Simulation summary

When CuZn(110) deposited on NiSi(111) (MnP structure) is calculated with r2SCAN+rVV10, the work of separation W_sep is 2.93 J m⁻², the work of adhesion W_ad (at most 2γ_metal) is 2.93 J m⁻², the contact angle θ is 36 deg and the separation between the metal and substrate slabs is 1.52 angstrom.